r2SCAN meta-GGA gives AlReSn (space group I4mm) (remark: without LO-TO splitting) a top optical phonon of 363 cm-1.

r2SCAN meta-GGA predicts that BaPb2SnTe4 (space group P4/mmm) (remark: without LO-TO splitting) has a top optical phonon of 139 cm-1.

DFT-LDA gives PdPtS4 (space group P2_1/c) (on the lattice of PtPdSe4) a calculated band gap of 0.00 eV.

PET-MAD-S 1.6 (machine-learned potential) predicts that AlF6Sc (space group Fm-3m) has a longitudinal speed of sound in a polycrystal of 8.122 km/s, a transverse speed of sound in a polycrystal of 4.456 km/s and an elastic Debye temperature of 614.6 K.

HSE06 hybrid DFT gives ordered Hf0.5Ti0.5Ni3 (space group P-6m2) a bulk modulus of 202 GPa.

DFT (PBEsol) predicts that Al2Mn3Sn (space group P-3m1) has an elastic constant C13 of 99.88 GPa, an elastic constant C33 of 291.0 GPa, an elastic constant C44 of 40.43 GPa, a largest spin moment on one atom of 1.573 μB, a Poisson's ratio (Hill average) of 0.396 and a longitudinal speed of sound in a polycrystal of 5.522 km/s.

HSE12 predicts that AuCdNiSr (space group R3m) (remark: without LO-TO splitting) has a top optical phonon of 180 cm-1.

HSE06 hybrid DFT predicts that As4Hg2PbSn (space group I-42m) has a volume of 29.2 Å³/atom.